First-principles data

Q: What does r2SCAN+rVV10 give for SmYGeI2 [P3m1]?
A: The CBM effective mass is 0.33 m_0.

Task: estimate the r2SCAN+rVV10 result for CuGa₄InSe₈ [P-42m, no. 111].
Answer: CBM effective mass 0.15 m_0

Task: estimate the DFT-r2SCAN result for CsN₂Ta [I-42d, no. 122].
Answer: CBM effective mass 0.52 m_0

Q: What does DFT-r2SCAN give for F₈Pb₃Ra [I4/mmm, no. 139]?
A: The CBM effective mass is 1.60 m_0.

Task: estimate the r2SCAN+U result for CoLa₃NiO₈Sr [Pm, no. 6].
Answer: CBM effective mass 3.30 m_0

Task: estimate the r2SCAN+rVV10 result for Br₆CuScTl [C2, no. 5].
Answer: CBM effective mass 12.00 m_0

Q: What does DFT-r2SCAN give for HgIrF6 [R-3]?
A: The CBM effective mass is 33.00 m_0.

Q: What does r2SCAN+rVV10 give for F₂O₄PU [Pmmn, no. 59]?
A: The CBM effective mass is 28.00 m_0.

Q: What does DFT-r2SCAN give for FH₃Sr₂ [Pmc2₁, no. 26]?
A: The CBM effective mass is 1.20 m_0.

Q: What does DFT-r2SCAN give for NaMnPaS4 [Imma]?
A: The CBM effective mass is 9.20 m_0.

Q: What does DFT-r2SCAN give for F₆KRb₂Rh [Fm-3m, no. 225]?
A: The CBM effective mass is 3.70 m_0.

Q: What does DFT-r2SCAN give for LiS₆Tl₃Zr₂ [C2/m, no. 12]?
A: The CBM effective mass is 1.30 m_0.

Q: What does r2SCAN+rVV10 give for RbAlThS4 [P21/m]?
A: The CBM effective mass is 1.50 m_0.

Q: What does DFT-r2SCAN give for Ge₂N₂O [Cc, no. 9]?
A: The CBM effective mass is 0.33 m_0.

Task: estimate the r2SCAN+rVV10 result for Ba₂S₆ScU [P2₁/c, no. 14].
Answer: CBM effective mass 4.00 m_0

Task: estimate the DFT-r2SCAN result for RbNa2NiO2 [I4/mmm].
Answer: CBM effective mass 29.00 m_0